gaseous GeMe3(StBu) (name: (tert-butanethiolato)trimethylgermane) was studied in ωB97M-V without VV10//ωB97X-D3(BJ) (remark: not checked against measurements), where its mean static electronic polarisability equals 21.1 Å3. Within ωB97M-V without VV10//ωB97X-D3(BJ), gaseous c-C4F7 (name: heptafluorocyclobutyl radical) (remark: not checked against measurements) is found to have a mean static electronic polarisability of 7.73 Å3. gaseous Bi(OMe) (name: methoxobismuth) was studied in ωB97M-V without VV10//ωB97X-D3(BJ) (remark: not checked against measurements), where its mean static electronic polarisability equals 9.90 Å3. Within ωB97M-V without VV10//ωB97X-D3(BJ), gaseous WO(OH)2 (name: dihydroxooxotungsten) (remark: not checked against measurements) is found to have a mean static electronic polarisability of 8.21 Å3.